First-principles data

α-cristobalite SiO2(101) with a single-silanol surface concentration of 4.9 × 10¹⁴ cm⁻², reaction O-P(NMe2)2* + H2O → O-P(NMe2)(OH)* + HNMe2 (co-reactant's ligand exchange; following O-H* + P(NMe2)3 → O-P(NMe2)2* + HNMe2; the grafted P is bonded to one O of the surface), 1.63 nm² cell by transition-state theory on RPBE//r2SCAN+rVV10 (remark: r2SCAN+rVV10 missed its lab check on barriers; a higher saddle may lie on the way; a lower path may exist) => log10 k for the surface reaction of the adsorbed reactant (k in s⁻¹, 300 °C) 1.4, log10 k for the surface reaction of the adsorbed reactant (k in s⁻¹, 400 °C) 3.2
monoclinic HfO2, Hf-site Si adjacent to Hf-site Nb, charge -2, spin 1/2, about C1 symmetry, nucleus: Nb with 7 O at 2.09 to 2.30 Å, part of the defect and with the most spin by HSE06 hybrid DFT (remark: may be spin-contaminated) => Voronoi spin population of the atom 1.506 electrons, PAW-sphere s spin population of the atom 0.010 electrons, p-projected spin magnetization within the atom's PAW sphere 0.013 electrons, d-orbital spin population in the atom's PAW sphere 1.438 electrons